Simulation summary

- α-cristobalite SiO2(101) slab with single (Q3) silanols at a coverage of 4.9 nm⁻², O atom (in C2H6OSSb; bonded to C and Sb; accepting an H bond from O) of the adsorbed product of the step O-Sb(OEt)2* + H2S → O-Sb(OEt)(SH)* + EtOH (earlier: Sb(OEt)3 binds at O-H and loses OEt as EtOH), coverage 0.61 per nm²: PBEsol ΔSCF on r²SCAN+rVV10 geometries (remark: not checked against measurements; the product may have lower forms; less sure, as electrons probably drifted into a level that the hole pulls down) core-level O 1s binding-energy shift (relative to O bonded to C and Sb in gaseous Sb(OEt)3) 0.33 eV
- diamond (carbon), O(C)-Ge(C), charge -1, spin 1/2, about C1 symmetry, nucleus: C with 4 C at 1.53 to 1.55 Å, 2.32 Å from the atom with the most spin: r²SCAN on HSE06 geometries integrated spin magnetization in the atom's Voronoi volume 0.020 electrons
- 4H-silicon carbide (P6_3mc), S(C)-P(Si), 4H polytype, charge +1, Cs symmetry, local vibrational mode: the 3rd highest of 3, mostly of atoms other than the defect's P, in a phonon gap: r2SCAN meta-GGA (remark: its lab check passed, but had no case like this) ¹²C→¹³C isotope shift of the harmonic frequency for one C atom 1.80 Å from the defect's P -16.0 1/cm
- cleavage of the In-O bond of an In(OH)2(H2O)-OZn(OH)(H2O)2 model cluster (oxide of In, Ga, Zn or Sn, e.g. IGZO, ITO) by HF in water, 3 further explicit waters, etchant at 1 mol/L, a path on which the metal first binds the new group: ωB97M-V/SMD//B3LYP-D4 (remark: this method missed its lab check; the metal has fewer neighbors than in many solids, so may react far more easily than its film; the metal may hold too few waters; ωB97M-V's barriers on metals are below measured ones; forms with a further bridge, which can be much lower, were left out) ΔG‡ component at 25 °C from the electronic energy in vacuum 70.3 kJ mol⁻¹, continuum solvation component of the Gibbs free energy barrier at 25 °C -34.4 kJ mol⁻¹, ΔZPE term of the free-energy barrier ΔG‡ at 25 °C -4.0 kJ mol⁻¹, ΔH‡_thermal (25 °C, excl. ZPE) -1.7 kJ mol⁻¹, entropic barrier −TΔS‡ at 25 °C 4.5 kJ mol⁻¹
- La-doped antipolar orthorhombic Pbca HfO2 with 6.25% La on the cation sites and 1.56% charge-compensating O vacancies on the O sites, clamped to the polar phase's (111) plane at 0% biaxial strain, in its own lowest orientation, one quasi-random Hf30La2O63 cell: r²SCAN+rVV10 cell volume per cation 33.55 Å3, average in-plane stress (positive = tensile, negative = compressive) 0.0 GPa
- bare, unpassivated NiSi(010) (space group No. 62, Pnma setting, b shortest), O atom (bonded to C and Ti) of intact adsorbed Ti(OiPr)4, coverage 0.44 per nm²: PBEsol ΔSCF on r²SCAN+rVV10 geometries (remark: its lab check passed, but had no case like this; the thin slab distorts; the surface is metastable, as it has a lower form; partly dissociated, with a bond stretched by over 18%) binding energy of the O 1s photoemission line (zero at the Fermi level, calibrated using one measured line) 531.88 eV
- HfZrO4 (Pc), N on O's site next to Sc on Hf's site, an ordered alloy, in its lowest form at each charge: HSE06 hybrid DFT (remark: not checked against measurements) minimum principal component of the elastic dipole tensor, charge state +2, Fermi level at the valence band maximum (positive for expansion) -1.2 eV, P_2 (principal elastic dipole components ordered P_1 ≤ P_2 ≤ P_3, positive = expansive), q = +2, E_F = E_VBM 5.6 eV, P_1 in the +2 charge state for E_F = E_v (elastic dipole principal values ordered P_1 ≥ P_2 ≥ P_3, positive for dilatation of the crystal) 11.4 eV
- subsurface interstitial N under the Si-terminated ZrSi2(021) surface, axes c < a < b, the most weakly bound atom of an adsorbed layer of 4.9 N atoms/nm² (3 per cell), with the others left on the surface, most stable site 2.58 to 5.16 Å deep: BEEF-vdW on rescaled rev-vdW-DF2 geometries (remark: the same calculation in rev-vdW-DF2 missed its lab check on pure metals) E − E(N on surface) 2.08 eV
- bare monoclinic HfO2(-111), N atom (bonded to 2 C and Ta; one of 3 alike) of intact adsorbed Ta(NMe2)5, coverage 0.76 per nm²: HSE06 ΔSCF on r²SCAN+rVV10 geometries (remark: its lab check passed, but had no case like this; partly dissociated, with a bond stretched by over 18%) N 1s BE (vs. E_vac of the adsorbate-free surface, one-point calibration to experiment) 403.31 eV
- zinc-blende GaAs (F-43m), Ga on As's site next to a vacancy of As, net spin 1 μB at charge 0 and 0 μB at charge -1, in a metastable form at charge -1: DD-r²SCAN (remark: such barriers missed their lab check, and real ones can be far lower) classical thermal barrier for electron capture from the 1D configuration-coordinate model, starting charge state 0 0.42 eV, nonradiative electron capture barrier in the Marcus approximation, charge state 0 before capture 0.41 eV, non-radiative hole-capture barrier by Marcus theory, starting from charge state -1 0.17 eV
- •N≡Ga2Al center near the Si3N4 interface with polar Al0.25Ga0.75N surfaces, 0.9 Å into the Al0.25Ga0.75N from interface 2, the N face, (000-1), of Al0.25Ga0.75N against Si3N4, total charge +1, reaction: N-H + H on an anion → bare N + H2: HISS (remark: one path at one site in one model; a lower spin state wasn't relaxed; not checked against measurements) activated-complex energy relative to an isolated uncharged dangling bond, H2 in vacuum and a hole at the Al0.25Ga0.75N valence-band top -0.62 eV
- gas-phase addition MoO2(acac)2 + BCl3 → MoO(BCl2O)(acac)2Cl, acac: acetylacetonate: ωB97X-D3(BJ) atomic charge of Mo in the first reactant from Hirshfeld population analysis 0.93 e, B–Cl bond length (reacting bond, second reactant) 1.74 Å, second-reactant Mayer bond order for the B–Cl bond that undergoes reaction 1.33, Hirshfeld charge of the boron atom in the second reactant 0.16 e
- Lu-doped monoclinic HfO2 (P21/c) with Lu on 6.25% of cation sites and charge-compensating vacancies on 1.56% of O sites, clamped to the polar phase's (001) plane at +2% biaxial strain, in its own lowest orientation, one quasi-random Hf30Lu2O63 cell: r²SCAN+rVV10 effective CN of Lu 6.3, average first-shell bond length of Lu 2.197 Å, effective CN of Hf 6.6, average first-shell bond length of Hf 2.123 Å, effective CN of O 3.4, average first-shell bond length of O 2.128 Å
- substitutionally Si-doped Zn2SnO4 (P4122) (6.25% of Zn sites, 1.5×10²¹ cm⁻³), periodic array of neutral dopants, site beside 4 O, at the undoped r2SCAN lattice, site symmetry 2, no spin-orbit coupling: LAK on r²SCAN geometries (remark: not checked against measurements; another form is close in energy, and other methods may prefer it) E_F − E_C (rigid-band approximation, undoped host at the same electron concentration) 1.902 eV, electronic density of states at E_F from the undoped band structure, rigidly filled with the same number of conduction electrons 3.5e+21 per eV per cm³
- P adatom on Ru(0001): transition-state theory on RPBE with r²SCAN+rVV10's prefactor (remark: the same calculation in r2SCAN+rVV10 missed its lab check on barriers) k_hop per path along the easiest direction (T = 25 °C) 200000 s⁻¹, k_hop per path along the easiest direction (T = 100 °C) 6.4e+06 s⁻¹, k_hop per path along the easiest direction (T = 250 °C) 3.3e+08 s⁻¹, k_hop per path along the easiest direction (T = 400 °C) 3e+09 s⁻¹
- Si dangling bond (backed by three N) with the Si replaced by As, near the interface of Si3N4 on the polar faces of GaN, 5.1 Å into the amorphous Si3N4 from interface 2, the N face, (000-1), of GaN against Si3N4: r2SCAN meta-GGA (remark: one site in one model; not checked against measurements) passivation reaction energy (negative if exothermic) exchanging atoms with grey As and Si (Fermi level at mid-gap of GaN) 1.02 eV
- CH2CNH adsorbed on Pt(111): RPBE//rev-vdW-DF2 (remark: the same calculation in rev-vdW-DF2 missed its lab check on binding energies) ΔG_ads (harmonic approximation, 200 °C, 10 Pa) 0.54 eV, ΔG_ads (harmonic approximation, 300 °C, 10 Pa) 0.83 eV, ΔG_ads (harmonic approximation, 400 °C, 10 Pa) 1.12 eV
- oxidation of the Si-C linkage of Si(OH)2F-CH2SiH3 (a SiC or SiCO cluster model) by H2SO5 in aqueous solution, 3 further explicit waters, etchant at 1 mol/L, its parts already together, multistep oxidation: ωB97M-V/SMD//B3LYP-D4 (remark: this method missed its lab check; probably too high, as this functional overestimates saddles with a long O-O bond) Gibbs energy of the second transition state relative to the separated reactants (C-O forms, Si-C breaks, O-O breaks and 2 H transfers, 25 °C) 141.0 kJ/mol
- wurtzite gallium nitride, Li(Ga)-Ge(Ga), charge 0, spin 1/2, about Cs symmetry, nucleus: Ga with 4 N at 1.94 to 1.96 Å, 4.36 Å from the atom with the most spin, mean of 2 alike: HSE06 hybrid DFT (remark: the isotropic part lacks core polarization) isotropic hf interaction constant a of ⁶⁹Ga -6.21 MHz, axial hyperfine coupling constant b of ⁶⁹Ga (with A∥ = a + 2b) 0.82 MHz
- hydroxylated m-ZrO2(-111) slab with 4.5 bridge-bonded OH per nm² of surface, Si atom (bonded to 4 H, and to 2 O of the surface) of intact adsorbed SiH4, coverage 0.75 per nm²: HSE06 ΔSCF on r²SCAN+rVV10 geometries (remark: its lab check passed, but had no case like this; a bond of the surface opens) Si 2p3/2 BE (vs. E_vac of the adsorbate-free surface, one-point calibration to experiment) 105.30 eV
- a-InGaO (In:Ga = 1:5), O atom (bonded to 3 Ga; 2.75 Å from the defect) at interstitial H (charge -1; as a hydroxyl; nearest metals Ga at 2.3 Å, Ga at 2.5 Å, Ga at 2.6 Å, Ga at 2.7 Å and Ga at 2.9 Å): HSE06 on r²SCAN geometries (remark: such values missed their lab check; a learned potential made the glass; metals trap two of the electrons, and in HSE06 such forms are almost never as stable as charge +1; includes a lasting rearrangement of the glass) nuclear quadrupole coupling constant C_Q of ¹⁷O 6.80 MHz
- wurtzite aluminum nitride (P6_3mc), point defect Mn(Al), net spin 4 μB at charge 0 and 5 μB at charge -1: HISS + one-dimensional multiphonon theory with HSE06 coupling (remark: from an extrapolated curve; other routes probably dominate; such values missed their lab check badly, and real capture can be far faster) direct multiphonon hole capture cross-section at 300 K, charge state -1 3.6e-19 cm²
- H diffusion along the Σ11 (113)[1-10] symmetric tilt grain boundary in fcc Ir: r2SCAN meta-GGA (remark: this method missed its lab check) E_seg relative to the most stable bulk Ir site (negative = bound) -0.43 eV
- B absorbed interstitially just under the Si-terminated (112) surface of WSi2 (tetragonal), 1.2 B atoms/nm², most stable site 2.15 to 4.3 Å deep: r²SCAN+rVV10 on rescaled rev-vdW-DF2 geometries (remark: the same calculation in rev-vdW-DF2 missed its lab check on pure metals; reference state: metastable, as a structure with a displaced host atom lies lower) E − E(B on surface) -0.36 eV